- trigonal RbKZrF₆ (P312): GGA-PBEsol electron effective mass 0.70 electron masses
- Mg3Cd4S5Se2 (R3m): GGA-PBEsol electron effective mass 0.17 electron masses
- trigonal SnPtS₄ (P3m1), 1 + 1 superlattice: r2SCAN+D3(BJ) electron effective mass 0.53 electron masses
- Sn2HfSiO8 (C2/m): LDA electron effective mass 0.30 electron masses
- orthorhombic MgGaAsO (Pca2₁): GGA-PBEsol electron effective mass 0.15 electron masses
- tetragonal Al₄As₃Sb (P4̄m2): GGA-PBEsol electron effective mass 0.20 electron masses
- cubic Cd₆TiO₈ (Fm3̄m): r²SCAN electron effective mass 0.23 electron masses
- trigonal CsKHfF₆ (P312): GGA-PBEsol electron effective mass 0.59 electron masses
- trigonal InGaBP₃ (P3m1): WC (remark: doubtful: the gap is so narrow that the bands may be inverted) electron effective mass 0.12 electron masses
- monoclinic Cs₂InGaSe₄ (C2): SCAN+rVV10 electron effective mass 0.29 electron masses
- monoclinic Fr₂Cs₃NaH₆ (Cm): r²SCAN electron effective mass 0.45 electron masses
- KLu2FeO6 (R-3): GGA-PBEsol (remark: doubtful) electron effective mass 2.39 electron masses
- orthorhombic Ca₂PdO₄ (Cmmm): r2SCAN+D3(BJ) electron effective mass 1.35 electron masses
- tetragonal InAsO₄ (I4̄): r²SCAN electron effective mass 0.50 electron masses
- monoclinic NaZrPO₅ (C2/c): r²SCAN electron effective mass 1.44 electron masses
- orthorhombic MgHf₂O₅ (Cmcm): r²SCAN electron effective mass 0.50 electron masses